At the HISS level, H_i in amorphous SnO2 (remark: a learned potential made the glass; not checked against measurements; some of its traps are shallow in r2SCAN, and may ionise in a larger cell) shows a σ over samples of E(+1/-1), each charge state at its most stable site of 0.23 eV.

At the HSE06 (relaxed in HSE06) level, H_i defect in amorphous In-Sn-Zn oxide, cation ratio In:Sn:Zn = 3:1:2 (remark: a learned potential made the glass; not checked against measurements; the RPA puts such levels lower in energy; some of its traps are shallow in r2SCAN, and may ionise in a larger cell) shows a σ over samples of E(+1/-1), each charge state at its most stable site of 0.13 eV.

At the DFT (r2SCAN) level, interstitial hydrogen in amorphous tin zinc oxide (Sn:Zn = 1:1) (remark: a learned potential made the glass; not checked against measurements; the RPA puts such levels lower in energy) shows a standard deviation σ over samples of the transition energy level ε(+1/-1), based on the energetically preferred site of each charge state, with q = -1 limited to hydride geometries of 0.08 eV.

According to hybrid DFT (HSE06), interstitial H in amorphous In-Si oxide (In:Si = 5:1) (remark: a learned potential made the glass; not checked against measurements; the RPA puts such levels lower in energy) has a standard deviation σ over samples of the transition energy level ε(+1/-1), based on the energetically preferred site of each charge state, with q = -1 limited to hydride geometries of 0.15 eV.